DFT results

Within r²SCAN+U, Sr2FeAlO6 [P4/mmm] is found to have an rms atomic displacement of strontium per Cartesian direction at 0 K of 0.038 Å, an rms atomic displacement of iron per Cartesian direction at 0 K of 0.034 Å, an rms atomic displacement of aluminum per Cartesian direction at 0 K of 0.045 Å and an rms atomic displacement of oxygen per Cartesian direction at 0 K of 0.057 Å.

Within r2SCAN meta-GGA, SiZr₃ [P4₂/n, tetragonal] is found to have an rms atomic displacement of zirconium per Cartesian direction at 0 K of 0.038 Å and an rms atomic displacement of silicon per Cartesian direction at 0 K of 0.048 Å.

Within r2SCAN meta-GGA, ordered Ba₀.₇₅Ca₀.₂₅F₂ [I4/mmm, tetragonal] is found to have an rms atomic displacement of barium per Cartesian direction at 0 K of 0.037 Å, an rms atomic displacement of calcium per Cartesian direction at 0 K of 0.051 Å and an rms atomic displacement of fluorine per Cartesian direction at 0 K of 0.067 Å.

ordered Ba₀.₈Ca₀.₂Te [R3̄m, rhombohedral] was studied in r²SCAN+rVV10, where its rms atomic displacement of barium per Cartesian direction at 0 K equals 0.041 Å, its rms atomic displacement of calcium per Cartesian direction at 0 K equals 0.058 Å and its rms atomic displacement of tellurium per Cartesian direction at 0 K equals 0.042 Å.

BiHf₂InNi₂ [I4̄2d, tetragonal] was studied in r2SCAN meta-GGA, where its rms atomic displacement of hafnium per Cartesian direction at 0 K equals 0.030 Å, its rms atomic displacement of nickel per Cartesian direction at 0 K equals 0.039 Å, its rms atomic displacement of indium per Cartesian direction at 0 K equals 0.034 Å and its rms atomic displacement of bismuth per Cartesian direction at 0 K equals 0.029 Å.

Within r2SCAN meta-GGA, Al₄Co₅Si [P4/mmm, tetragonal] is found to have an rms atomic displacement of cobalt per Cartesian direction at 0 K of 0.037 Å, an rms atomic displacement of aluminum per Cartesian direction at 0 K of 0.045 Å and an rms atomic displacement of silicon per Cartesian direction at 0 K of 0.045 Å.

Within r2SCAN meta-GGA, BaGe₃O₉Sr₂ [P1̄, triclinic] is found to have an rms atomic displacement of barium per Cartesian direction at 0 K of 0.041 Å, an rms atomic displacement of strontium per Cartesian direction at 0 K of 0.041 Å, an rms atomic displacement of germanium per Cartesian direction at 0 K of 0.038 Å and an rms atomic displacement of oxygen per Cartesian direction at 0 K of 0.061 Å.

GeHfV [P4/nmm, tetragonal] was studied in r2SCAN meta-GGA, where its rms atomic displacement of hafnium per Cartesian direction at 0 K equals 0.029 Å, its rms atomic displacement of vanadium per Cartesian direction at 0 K equals 0.039 Å and its rms atomic displacement of germanium per Cartesian direction at 0 K equals 0.035 Å.